Relaxed structures from a DFT study of an O vacancy near the interface of HfO2/SiO2 on Si(110)

They can include metastable forms and reference structures, such as a clean host or a free molecule. Learned potentials proposed many of the starting structures, and made any amorphous part.

A periodic cell (H4Hf34O129Si122, charge -2), relaxed in r2SCAN:
289
Lattice="10.8885 0 0 0 11.549 0 -0.6497 0.8591 35.8661" pbc="T T T"
Si 2.382 5.791 0.197
Si 8.002 5.926 0.292
Si 1.163 7.848 0.342
Si 6.69 7.899 0.276
Si 2.531 9.799 0.277
Si 7.883 9.961 0.343
Si 6.741 3.891 0.358
Si 6.475 0.301 0.523
Si 8.08 1.973 0.541
Si 2.567 2.059 0.469
Si 1.091 3.87 0.538
Si 1.209 0.154 0.589
Si 3.911 5.892 2.094
Si 5.294 7.835 2.204
Si 3.876 9.729 2.243
Si 5.336 3.992 2.286
Si 9.324 5.91 2.277
Si 10.709 7.849 2.305
Si 9.312 9.787 2.274
Si 5.17 0.134 2.41
Si 9.419 2.027 2.437
Si 3.911 2.105 2.378
Si 10.751 0.098 2.491
Si 10.683 3.983 2.455
Si 2.587 5.925 4.129
Si 6.656 4.009 4.235
Si 8.001 5.933 4.219
Si 1.189 7.837 4.218
Si 6.621 7.841 4.166
Si 2.567 9.734 4.226
Si 7.994 9.749 4.228
Si 1.248 0.129 4.347
Si 6.644 0.133 4.251
Si 2.543 2.097 4.29
Si 7.988 2.06 4.293
Si 1.207 4.03 4.311
Si 3.942 5.949 6.101
Si 9.377 5.955 6.14
Si 5.3 7.859 6.111
Si 3.957 9.79 6.141
Si 5.303 0.163 6.17
Si 10.746 0.157 6.229
Si 3.958 2.102 6.161
Si 9.395 2.099 6.196
Si 5.309 4.022 6.16
Si 10.742 4.031 6.237
Si 10.753 7.855 6.168
Si 9.383 9.785 6.155
Si 6.657 7.89 8.025
Si 1.266 0.196 8.102
Si 6.678 0.201 8.071
Si 2.61 2.12 8.088
Si 8.048 2.111 8.135
Si 6.686 4.044 8.081
Si 1.258 4.051 8.143
Si 2.618 5.962 8.079
Si 8.025 5.973 8.057
Si 1.269 7.907 8.064
Si 2.622 9.819 8.092
Si 8.026 9.807 8.094
Si 9.492 6.025 9.892
Si 5.3 7.901 9.942
Si 9.48 2.149 10.039
Si 3.951 2.16 10.025
Si 5.369 4.041 10.034
Si 3.975 5.948 10.027
Si -0.07 7.952 9.984
Si 3.972 9.848 10.036
Si 9.428 9.858 9.996
Si -0.094 11.755 10.007
Si 5.321 11.772 9.989
Si -0.094 4.099 10.082
Si 6.795 7.902 11.73
Si 6.945 4.063 11.816
Si 8.18 6.03 11.786
Si 2.457 2.228 11.876
Si 1.323 7.914 11.886
Si 8.082 9.862 11.941
Si 1.243 11.779 11.93
Si 6.736 11.819 11.859
Si 8.193 2.097 12.002
Si 2.617 5.979 11.992
Si 2.621 9.873 12.01
Si 1.098 4.115 12.128
Si 5.227 0.491 13.629
Si 3.934 2.414 13.599
Si 5.477 4.161 13.557
Si 5.495 8.014 13.623
Si 4.233 9.936 13.749
Si 9.354 6.035 13.797
Si 4.145 6.059 13.787
Si -0.026 7.835 13.772
Si 9.519 9.725 13.833
Si -0.041 11.713 13.891
Si 9.304 1.935 14.12
Si 10.518 4.028 14.146
H 5.937 0.814 14.873
H 8.363 6.244 14.893
O 6.49 8.312 14.906
O 3.353 2.853 15.131
O 5.706 4.033 15.248
O 0.858 7.902 15.203
O 3.57 5.556 15.299
O 8.827 9.372 15.316
O 8.295 1.54 15.414
O 4.087 9.589 15.385
O 0.318 4.278 15.678
Si 4.163 4.11 15.835
Si 7.323 9.255 15.896
Si 1.05 11.542 15.974
O 6.883 10.814 16.081
O 2.622 11.374 16.42
Si 7.628 0.625 16.587
Si 0.905 8.68 16.602
O 0.332 10.191 16.553
Si 3.422 10.003 16.767
O 0.563 1.215 16.898
Si -0.099 4.513 17.201
O 2.417 8.787 17.17
O 7.167 8.544 17.339
O 4.073 3.997 17.438
O 9.431 5.398 17.369
O 6.532 1.442 17.502
O 8.785 11.694 17.635
O 0.014 7.967 17.725
O 10.443 3.171 18.037
O 1.083 5.249 18.048
O 4.398 10.156 18.068
Si 0.514 1.914 18.321
O 7.05 5.91 18.63
Si 8.642 5.782 18.698
O 1.958 2.316 18.976
Si 6.509 1.833 19.078
Hf 6.838 7.974 19.146
O 8.972 7.36 19.153
O 7.296 3.201 19.33
Hf 3.638 3.737 19.316
Si 10.483 8.004 19.257
Hf 9.135 11.156 19.464
O -0.068 0.989 19.568
Si 1.239 5.549 19.648
O 4.75 8.009 19.593
Si 4.182 9.589 19.587
O 4.996 2.086 19.727
O 2.827 5.623 19.89
O 7.707 9.652 19.864
O 7.265 0.654 19.951
O 10.375 9.451 19.976
O 8.988 5.021 20.091
O 0.542 6.968 20.059
O 2.691 9.844 20.121
O 0.576 4.352 20.511
O 5.006 4.808 20.471
Hf 6.976 4.587 20.706
O 5.2 10.221 20.678
Hf 1.586 1.508 21.046
O 6.651 6.759 20.992
O 2.98 2.988 21.126
Hf 4.434 6.673 21.349
O 9.026 11.328 21.513
Hf 6.891 10.805 21.554
O 3.148 12.064 21.773
Hf 10.068 4.7 21.923
Hf 4.568 2.126 21.957
O 6.366 3.089 22.044
O 3.045 7.993 21.989
O 0.697 11.234 21.988
O 9.504 7.473 22.092
Hf 2.454 10.033 22.119
Hf 9.957 9.46 22.218
O 8.038 5.062 22.52
O 7.753 9.248 22.572
O 5.639 12.03 22.616
O 9.426 2.914 22.684
O 0.997 2.188 22.824
O 3.389 5.61 22.774
Hf 7.682 7.161 22.796
O 0.912 8.812 22.94
O 0.497 5.585 22.991
O 5.561 7.441 23.081
Hf 10.117 0.906 23.213
Hf 1.76 7.016 23.436
O 3.735 2.91 23.712
Hf 7.552 2.939 23.733
O 3.762 10.043 23.737
O 8.209 1.011 23.874
O 9.757 10.516 23.883
O 5.949 4.708 24.432
Hf 3.983 4.853 24.508
Hf 4.848 8.516 24.608
O 6.259 10.143 24.631
Hf 4.952 11.699 24.563
Hf 1.885 2.304 24.732
O 8.294 6.765 24.742
O 6.024 1.9 24.786
O 3.297 7.151 24.822
O 0.166 1.157 25.003
O 3.111 0.782 25.251
O 2.049 4.289 25.253
O 0.654 6.823 25.357
Hf 8.251 10.553 25.397
O 7.93 3.545 25.635
Hf 7.117 5.47 26
O 5.83 7.104 25.989
O 9.696 9.238 25.994
Hf 9.767 7.355 26.111
O 8.848 12.042 26.474
O 3.859 5.427 26.633
O 4.475 9.255 26.6
O 5.251 11.823 26.631
Hf 6.42 2.362 26.731
Hf 1.717 5.68 26.791
O 1.574 2.056 26.882
Hf -0.13 12.072 27.04
O 7.346 9.834 27.061
O 4.374 2.575 27.181
O 8.549 6.149 27.318
Hf 3.232 0.804 27.41
O 6.197 4.296 27.39
O 1.71 10.846 27.373
Hf 4.426 7.352 27.453
O 0.114 4.671 27.557
O 2.413 7.552 27.597
Hf 5.704 10.211 27.917
O -0.161 7.423 27.977
Hf 1.084 9.044 28.261
Hf 4.369 4.187 28.418
O 6.797 1.679 28.515
O -0.461 1.76 28.473
O 2.429 4.557 28.463
O 10.349 10.45 28.466
Hf 1.009 3.044 28.706
O 5.332 8.505 28.933
Hf 9.737 5.674 28.972
O 4.863 6.067 29.02
O 4.273 11.447 29.011
O 2.602 1.831 29.264
O 7.998 11.301 29.623
O 8.223 4.617 29.718
Si 9.46 10.633 29.823
Si 7.282 1.169 29.957
O 0.162 4.346 30.121
O 1.69 8.951 30.069
O 4.655 3.296 30.302
O 9.133 9.169 30.323
Hf 4.074 1.142 30.608
O 8.319 2.189 30.629
O 9.71 6.749 30.627
Hf 5.318 7.206 30.642
O 6.003 0.913 30.904
O -0.521 11.467 30.858
O 7.187 7.513 31.042
Si 8.144 3.741 31.071
Si 8.746 7.893 31.214
O 3.949 8.393 31.354
Si 2.352 8.465 31.491
O 0.379 2.296 31.591
Si 0.026 3.885 31.694
Si 5.155 4.027 31.721
O 4.787 5.576 31.704
O 6.757 3.898 31.871
O 1.773 7.009 31.889
Si -0.259 0.88 32.119
O 9.365 4.086 32.1
O 3.275 11.734 32.113
O 1.099 4.625 32.639
O 1.946 9.489 32.655
O 4.398 3.048 32.794
O 8.971 8.315 32.754
O 9.257 1.089 32.934
Si 2.253 11 33.147
O 0.848 11.781 33.075
Si 1.266 6.166 33.174
O -0.221 6.578 33.611
Si 9.555 7.635 34.088
Si 4.338 2.987 34.445
Si 8.942 1.085 34.523
O 2.245 6.379 34.457
O 2.718 10.904 34.698
O 8.135 2.433 34.934
O 2.791 2.99 34.909
O 5.107 4.337 34.929
O 8.393 6.834 34.866
H 5.139 8.717 34.947
O 8.147 11.262 34.878
O 5.028 1.617 34.974
O -0.633 8.775 34.992
O -0.522 1.149 35.235
H -0.499 4.559 35.257

A periodic cell (H4Hf34O129Si122, charge +2), relaxed in r2SCAN:
289
Lattice="10.8885 0 0 0 11.549 0 -0.6497 0.8591 35.8661" pbc="T T T"
Si 2.358 5.858 0.173
Si 7.978 6.016 0.228
Si 6.721 3.969 0.315
Si 1.149 7.92 0.314
Si 6.655 7.982 0.25
Si 2.506 9.877 0.255
Si 7.854 10.039 0.328
Si 2.537 2.143 0.448
Si 6.454 0.379 0.52
Si 8.057 2.054 0.505
Si 1.056 3.948 0.524
Si 1.188 0.232 0.567
Si 3.878 5.971 2.08
Si 9.282 5.991 2.242
Si 5.252 7.918 2.18
Si 3.84 9.813 2.229
Si 5.309 4.079 2.25
Si 10.673 7.925 2.267
Si 9.278 9.861 2.26
Si 5.127 0.22 2.395
Si 9.381 2.11 2.413
Si 3.879 2.195 2.362
Si 10.639 4.066 2.431
Si 10.709 0.183 2.457
Si 2.534 5.998 4.107
Si 6.58 0.201 4.237
Si 6.601 4.084 4.214
Si 7.948 6.008 4.186
Si 1.131 7.903 4.196
Si 6.559 7.906 4.16
Si 2.507 9.808 4.198
Si 7.932 9.822 4.197
Si 1.188 0.2 4.319
Si 7.924 2.132 4.25
Si 2.483 2.174 4.256
Si 1.145 4.104 4.296
Si 5.21 0.218 6.14
Si 5.221 4.077 6.124
Si 3.851 5.995 6.092
Si 9.285 6.007 6.127
Si 5.214 7.91 6.098
Si 10.673 7.908 6.13
Si 3.869 9.831 6.13
Si 9.293 9.827 6.132
Si 10.651 0.209 6.181
Si 9.3 2.147 6.174
Si 3.863 2.155 6.155
Si 10.649 4.087 6.205
Si 7.908 6.008 8.037
Si 1.158 7.924 8.04
Si 6.529 7.914 8.042
Si 7.901 9.831 8.047
Si 1.153 0.212 8.07
Si 6.557 0.225 8.062
Si 7.929 2.146 8.098
Si 2.491 2.155 8.075
Si 1.127 4.077 8.129
Si 6.563 4.071 8.06
Si 2.505 5.98 8.058
Si 2.511 9.842 8.07
Si 9.314 6.04 9.913
Si 10.677 7.943 9.939
Si 10.628 11.749 9.936
Si 3.803 2.157 10.027
Si 9.34 2.153 10.011
Si 5.226 4.042 10.003
Si 3.823 5.95 10.037
Si 5.139 7.908 9.959
Si 9.274 9.837 9.964
Si 5.18 11.779 9.969
Si 10.635 4.113 10.057
Si 3.816 9.86 10.052
Si 6.77 4.059 11.807
Si 7.971 6.045 11.804
Si 1.163 7.902 11.841
Si 6.523 7.897 11.835
Si 6.584 11.801 11.841
Si 2.297 2.216 11.885
Si 7.88 9.824 11.871
Si 1.064 11.771 11.891
Si 8.034 2.073 11.959
Si 2.456 5.962 12.001
Si 2.45 9.865 12.029
Si 0.938 4.099 12.101
Si 5.31 4.153 13.541
Si 10.353 11.671 13.547
Si 5.102 0.486 13.605
Si 3.783 2.389 13.612
Si -0.176 7.771 13.712
Si 3.95 6.027 13.838
Si 9.17 6.001 13.802
Si 5.202 8.051 13.769
Si 9.305 9.615 13.773
Si 3.979 10.026 13.851
Si 10.378 4.017 14.104
Si 9.099 1.956 14.152
H 5.809 0.779 14.854
H 8.222 6.233 14.928
O 0.767 7.844 15.088
O 6.163 8.316 15.075
O 3.261 2.791 15.154
O 5.591 4.005 15.206
O 8.617 9.299 15.23
O 3.423 5.474 15.334
O 8.106 1.526 15.402
O 3.648 10.139 15.484
O 0.23 4.249 15.586
Si 4.071 4.042 15.87
Si 7.167 9.216 15.955
O 6.732 10.778 16.098
O 0.44 10.135 16.421
Si 0.933 8.548 16.507
Si 7.507 0.576 16.605
O 1.031 1.286 16.599
O 2.459 8.499 17.047
Si 3.415 9.823 17.032
Si -0.169 4.449 17.125
O 9.34 5.267 17.313
Si 1.05 11.351 17.253
O 7.221 8.467 17.361
O 6.469 1.41 17.544
O 4.051 3.903 17.457
O 8.727 11.607 17.536
O -0.021 7.934 17.627
O 2.551 11.04 17.673
O 10.434 3.015 17.866
O 1.004 5.164 17.967
Si 0.704 1.948 18.067
O 4.62 9.709 18.109
O 7.047 5.818 18.645
Si 8.64 5.684 18.688
O 0.239 11.943 18.673
O 1.919 2.324 19.047
Si 6.532 1.783 19.129
O 8.997 7.262 19.098
Hf 6.852 7.847 19.169
Si 10.503 7.908 19.188
O 7.355 3.133 19.361
Hf 3.763 3.748 19.395
Hf 9.048 10.957 19.371
Si 1.25 5.442 19.57
Si 4.314 9.421 19.711
O 5.054 2.048 19.81
O 2.83 5.509 19.779
O 4.823 7.837 19.753
O 7.733 9.55 19.834
O 7.279 0.553 19.927
O 10.414 9.364 19.884
O 0.59 6.887 19.953
O 9.043 4.949 20.071
O 2.825 9.765 20.169
O 0.592 4.271 20.466
O 5.086 4.815 20.543
Hf 7.066 4.537 20.754
O 5.324 10.101 20.77
O 6.808 6.709 21.031
Hf 1.765 1.486 21.124
O 3.092 2.982 21.169
O 9.153 11.303 21.369
Hf 4.612 6.66 21.548
Hf 6.985 10.804 21.632
O 3.282 12.053 21.837
Hf 10.17 4.687 21.934
O 0.796 11.252 21.871
Hf 4.683 2.143 22.07
O 6.483 3.064 22.079
O 9.651 7.443 22.069
O 3.198 7.986 22.076
Hf 10.084 9.441 22.161
Hf 2.585 10 22.17
O 8.155 5.032 22.545
O 7.908 9.231 22.541
O 5.728 12.016 22.638
O 9.559 2.896 22.693
O 3.47 5.584 22.842
Hf 7.844 7.146 22.816
O 1.129 2.158 22.85
O 1.028 8.816 22.918
O 0.631 5.555 22.966
O 5.726 7.429 23.14
Hf 10.239 0.891 23.228
Hf 1.853 6.999 23.483
O 8.304 0.97 23.792
O 3.822 2.911 23.774
Hf 7.68 2.92 23.765
O 3.864 10.037 23.786
O 9.871 10.503 23.813
O 6.035 4.702 24.451
Hf 4.073 4.863 24.605
O 6.386 10.129 24.595
Hf 5.061 11.682 24.621
Hf 4.964 8.512 24.675
O 6.137 1.884 24.774
Hf 1.984 2.304 24.8
O 8.41 6.768 24.751
O 3.412 7.149 24.847
O 0.252 1.146 25.007
O 3.214 0.767 25.285
O 2.133 4.29 25.314
O 0.752 6.817 25.351
Hf 8.368 10.519 25.392
O 8.029 3.533 25.653
Hf 7.216 5.468 26.021
O 5.922 7.092 26.021
O 9.851 9.252 25.973
Hf 9.875 7.364 26.126
O 8.924 12.032 26.448
O 4.616 9.276 26.628
Hf 6.488 2.367 26.742
O 3.929 5.452 26.683
O 5.399 11.828 26.662
O 1.646 2.033 26.903
Hf 1.785 5.701 26.86
O 7.455 9.772 27.024
Hf -0.053 12.061 27.06
O 4.437 2.584 27.162
O 8.641 6.161 27.327
Hf 3.321 0.788 27.444
O 6.266 4.309 27.382
O 1.785 10.848 27.404
Hf 4.527 7.37 27.501
O 0.186 4.654 27.582
O 2.518 7.584 27.634
O -0.029 7.385 27.965
Hf 5.872 10.217 27.972
Hf 1.163 9.054 28.286
Hf 4.446 4.185 28.431
O -0.393 1.746 28.488
O 2.502 4.547 28.493
O -0.496 10.44 28.463
O 6.817 1.771 28.558
Hf 1.073 3.038 28.726
Hf 9.801 5.659 28.99
O 5.457 8.514 28.968
O 4.37 11.44 29.024
O 4.938 6.066 29.051
O 2.675 1.812 29.267
O 7.98 11.315 29.523
O 8.28 4.619 29.735
Si 9.438 10.621 29.776
Si 7.313 1.192 29.968
O 0.219 4.332 30.145
O 1.723 8.981 30.109
O 9.035 9.16 30.231
O 4.702 3.287 30.311
Hf 4.13 1.133 30.621
O 8.377 2.183 30.639
O 9.785 6.781 30.613
Hf 5.371 7.195 30.68
O 6.059 0.913 30.939
O 10.299 11.446 30.857
Si 8.186 3.737 31.082
O 7.239 7.436 31.12
Si 8.78 7.896 31.186
O 3.99 8.39 31.363
Si 2.397 8.469 31.513
O 0.403 2.276 31.61
Si 0.06 3.87 31.714
Si 5.194 4.027 31.722
O 4.818 5.572 31.732
O 6.794 3.883 31.881
O 1.799 7.013 31.898
Si -0.276 0.866 32.101
O 9.401 4.084 32.119
O 3.271 11.757 32.12
O 1.105 4.632 32.679
O 9.061 8.395 32.699
O 2.011 9.472 32.707
O 4.41 3.063 32.795
O 9.247 1.113 32.925
Si 2.251 11.011 33.137
O 0.811 11.73 33.062
Si 1.275 6.182 33.173
O -0.2 6.621 33.647
Si 9.576 7.706 34.048
Si 4.312 3.044 34.429
Si 8.926 1.148 34.498
O 2.25 6.408 34.472
O 2.705 10.977 34.705
O 8.375 6.942 34.822
O 8.11 2.493 34.917
O 2.766 3.062 34.905
O 5.072 4.401 34.921
H 5.086 8.827 34.938
O 8.136 11.33 34.892
O 4.989 1.679 34.996
O 10.244 8.849 34.981
O -0.542 1.242 35.226
H -0.55 4.638 35.259

A periodic cell (H4Hf34O129Si122, charge +1, net moment 1 μB), relaxed in r2SCAN:
289
Lattice="10.8885 0 0 0 11.549 0 -0.6497 0.8591 35.8661" pbc="T T T"
Si 2.36 5.867 0.179
Si 7.978 6.022 0.238
Si 6.72 3.976 0.319
Si 1.148 7.927 0.318
Si 6.658 7.991 0.255
Si 2.506 9.885 0.26
Si 7.859 10.047 0.336
Si 6.456 0.387 0.522
Si 8.059 2.062 0.505
Si 2.541 2.151 0.453
Si 1.058 3.956 0.528
Si 1.188 0.242 0.566
Si 3.879 5.98 2.085
Si 5.254 7.927 2.185
Si 3.84 9.822 2.233
Si 5.31 4.088 2.254
Si 9.281 5.999 2.25
Si 10.672 7.935 2.272
Si 9.277 9.872 2.268
Si 5.13 0.229 2.396
Si 9.38 2.12 2.415
Si 3.88 2.203 2.366
Si 10.64 4.075 2.434
Si 10.71 0.193 2.455
Si 2.534 6.009 4.113
Si 6.579 0.211 4.242
Si 6.601 4.094 4.218
Si 7.948 6.018 4.195
Si 1.131 7.914 4.202
Si 6.558 7.916 4.166
Si 2.507 9.819 4.203
Si 7.933 9.833 4.208
Si 1.186 0.211 4.32
Si 7.926 2.142 4.255
Si 2.484 2.183 4.262
Si 1.146 4.113 4.3
Si 5.211 0.228 6.147
Si 5.222 4.087 6.13
Si 3.852 6.006 6.097
Si 9.29 6.016 6.134
Si 5.216 7.921 6.106
Si 10.672 7.921 6.138
Si 3.867 9.842 6.139
Si 9.293 9.839 6.144
Si 10.656 0.22 6.186
Si 3.862 2.164 6.162
Si 9.3 2.155 6.179
Si 10.652 4.095 6.21
Si 7.913 6.017 8.044
Si 1.156 7.936 8.05
Si 6.537 7.925 8.048
Si 1.143 0.223 8.082
Si 6.561 0.235 8.067
Si 2.49 2.162 8.082
Si 7.935 2.156 8.109
Si 1.127 4.085 8.135
Si 6.568 4.078 8.063
Si 2.499 5.994 8.06
Si 7.91 9.844 8.067
Si 2.507 9.858 8.079
Si 9.321 6.048 9.922
Si 5.186 0.24 9.976
Si 3.805 2.165 10.033
Si 9.338 2.154 10.024
Si 5.218 4.059 9.998
Si 3.824 5.959 10.03
Si 5.145 7.915 9.961
Si 10.676 7.957 9.952
Si 9.278 9.853 9.987
Si 10.646 11.762 9.968
Si 10.636 4.116 10.063
Si 3.826 9.866 10.053
Si 6.767 4.071 11.792
Si 7.971 6.058 11.81
Si 6.536 7.918 11.83
Si 6.597 11.815 11.841
Si 2.297 2.203 11.889
Si 1.175 7.909 11.85
Si 7.895 9.836 11.909
Si 1.048 11.768 11.916
Si 8.024 2.108 11.973
Si 2.458 5.971 11.992
Si 2.451 9.887 12.016
Si 0.95 4.1 12.105
Si 5.313 4.171 13.533
Si 5.109 0.496 13.604
Si 3.79 2.4 13.61
Si -0.18 7.806 13.712
Si 3.957 6.04 13.828
Si 9.194 6.009 13.797
Si 5.207 8.066 13.758
Si 9.336 9.667 13.778
Si 3.981 10.036 13.836
Si 10.547 11.663 13.771
Si 9.131 1.92 14.097
Si 10.372 4.001 14.097
H 5.816 0.771 14.859
H 8.237 6.234 14.919
O 0.766 7.876 15.099
O 6.167 8.327 15.074
O 3.269 2.804 15.16
O 5.6 4.022 15.203
O 8.64 9.297 15.239
O 3.429 5.494 15.334
O 8.133 1.518 15.381
O 3.646 10.14 15.479
O 0.235 4.244 15.589
Si 4.08 4.062 15.856
Si 7.189 9.217 15.94
O 6.757 10.777 16.12
Si 0.936 8.526 16.536
Si 7.537 0.588 16.583
O 1.032 1.27 16.629
O 0.399 10.097 16.57
Si 3.424 9.822 17.022
Si -0.166 4.441 17.12
O 2.47 8.498 17.061
O 9.341 5.258 17.321
Si 1.061 11.342 17.299
O 7.227 8.458 17.353
O 6.494 1.421 17.531
O 4.066 3.929 17.452
O 8.747 11.633 17.549
O 0.021 7.839 17.651
O 2.574 11.043 17.681
O 10.434 3.013 17.88
O 1.004 5.14 17.986
Si 0.71 1.956 18.076
O 4.63 9.699 18.105
Si 8.64 5.673 18.69
O 7.046 5.803 18.654
O 0.269 11.964 18.737
O 1.943 2.346 19.034
Si 6.544 1.778 19.114
O 8.991 7.253 19.103
Hf 6.854 7.843 19.146
Si 10.508 7.876 19.198
O 7.368 3.123 19.373
Hf 3.76 3.738 19.372
Hf 9.056 10.949 19.359
Si 1.243 5.413 19.587
O 4.821 7.821 19.745
Si 4.309 9.404 19.698
O 5.061 2.045 19.796
O 2.823 5.494 19.8
O 7.732 9.543 19.833
O 7.278 0.542 19.921
O 10.418 9.341 19.878
O 0.565 6.845 19.996
O 9.044 4.946 20.08
O 2.818 9.74 20.157
O 0.591 4.232 20.481
O 5.083 4.8 20.545
Hf 7.063 4.531 20.753
O 5.311 10.084 20.767
O 6.799 6.7 21.033
Hf 1.759 1.482 21.098
O 3.09 2.97 21.163
O 9.153 11.294 21.364
Hf 4.607 6.646 21.53
Hf 6.979 10.79 21.61
O 3.277 12.041 21.807
Hf 10.164 4.677 21.934
O 0.796 11.24 21.87
Hf 4.682 2.13 22.043
O 6.48 3.053 22.081
O 9.641 7.437 22.077
O 3.194 7.973 22.073
Hf 10.078 9.431 22.154
Hf 2.579 9.991 22.152
O 8.149 5.022 22.549
O 7.898 9.227 22.541
O 5.724 12.004 22.628
O 9.554 2.885 22.696
O 1.126 2.143 22.837
O 3.464 5.574 22.839
Hf 7.832 7.139 22.811
O 1.023 8.806 22.908
O 0.624 5.546 22.968
O 5.714 7.418 23.138
Hf 10.237 0.877 23.213
Hf 1.849 6.992 23.473
O 8.303 0.956 23.793
O 3.821 2.894 23.763
Hf 7.678 2.908 23.761
O 3.855 10.033 23.775
O 9.87 10.492 23.809
O 6.029 4.69 24.451
Hf 4.066 4.843 24.59
O 6.372 10.123 24.595
Hf 5.05 11.676 24.607
Hf 4.949 8.505 24.66
O 6.137 1.869 24.774
Hf 1.977 2.293 24.783
O 8.399 6.757 24.751
O 3.398 7.145 24.848
O 0.247 1.137 24.997
O 3.202 0.759 25.277
O 2.126 4.278 25.302
O 0.74 6.81 25.35
Hf 8.357 10.523 25.378
O 8.022 3.525 25.651
Hf 7.207 5.461 26.016
O 5.915 7.087 26.015
O 9.829 9.245 25.966
Hf 9.863 7.358 26.122
O 8.92 12.03 26.441
O 4.6 9.267 26.618
Hf 6.482 2.359 26.737
O 3.924 5.44 26.672
O 5.375 11.822 26.654
Hf 1.782 5.69 26.843
O 1.638 2.03 26.894
O 7.444 9.788 27.019
Hf -0.059 12.06 27.052
O 4.431 2.579 27.158
O 8.632 6.155 27.325
Hf 3.312 0.785 27.435
O 6.262 4.299 27.384
O 1.779 10.842 27.396
Hf 4.514 7.361 27.488
O 0.181 4.656 27.575
O 2.503 7.572 27.627
O -0.052 7.394 27.967
Hf 5.851 10.213 27.957
Hf 1.154 9.049 28.282
Hf 4.439 4.18 28.427
O -0.402 1.748 28.477
O 6.815 1.744 28.546
O 2.496 4.542 28.484
O -0.498 10.444 28.457
Hf 1.066 3.036 28.72
Hf 9.796 5.66 28.988
O 4.93 6.062 29.041
O 5.443 8.508 28.955
O 4.359 11.437 29.019
O 2.667 1.812 29.262
O 7.984 11.304 29.539
O 8.275 4.617 29.728
Si 9.447 10.623 29.778
Si 7.31 1.181 29.964
O 0.214 4.332 30.138
O 1.721 8.979 30.101
O 9.07 9.155 30.235
O 4.697 3.285 30.307
Hf 4.123 1.132 30.616
O 8.37 2.182 30.63
O 9.776 6.77 30.618
Hf 5.368 7.196 30.668
O 6.053 0.91 30.933
O 10.31 11.456 30.851
Si 8.182 3.734 31.076
O 7.236 7.453 31.097
Si 8.781 7.897 31.188
O 3.987 8.389 31.352
Si 2.394 8.469 31.508
O 0.403 2.28 31.608
Si 0.058 3.873 31.71
Si 5.19 4.026 31.72
O 4.819 5.573 31.72
O 6.79 3.882 31.874
O 1.796 7.015 31.894
Si -0.275 0.87 32.103
O 9.397 4.082 32.111
O 3.269 11.757 32.115
O 1.103 4.637 32.672
O 9.047 8.392 32.702
O 2.012 9.476 32.699
O 4.406 3.068 32.794
O 9.245 1.114 32.921
Si 2.252 11.012 33.139
O 0.813 11.731 33.058
Si 1.269 6.187 33.174
O -0.209 6.622 33.634
Si 9.572 7.708 34.053
Si 4.314 3.051 34.433
Si 8.93 1.156 34.5
O 2.244 6.418 34.469
O 2.706 10.977 34.703
O 8.375 6.944 34.827
O 8.112 2.5 34.913
O 2.767 3.071 34.904
O 5.077 4.409 34.914
H 5.094 8.834 34.937
O 8.145 11.337 34.897
O 4.992 1.686 34.992
O 10.251 8.852 34.973
O -0.53 1.258 35.211
H -0.54 4.648 35.256
